formula  space group  case  method  result
Ca4BiTe2Br  I4/mmm  -  r2SCAN  direction-averaged hole mass mh (harmonic mean) 0.506 m_e
LaSc3GaN5  R3m  -  PET-OMat-S (machine-learned potential)  bulk modulus 169 GPa
Hg4CdSe2Te3  Imm2  -1% biaxial strain in the (010) plane  r2SCAN  longest center-to-vertex distance in the Hg coordination polyhedron 2.827 angstrom; (010) out-of-plane strain 0.976 %
Mg2CdZn2S5  I-4m2  -  OFR2  volume 21 A^3/atom